DFT results

Within DFT-PBEsol, Sr2TeSe5 (Cmm2) is found to have an energy of formation of -1.00 eV/atom.
PtIn$_{5}$ (I4/mcm) was studied in DFT (r2SCAN), where its energy of formation equals -0.27 eV/atom.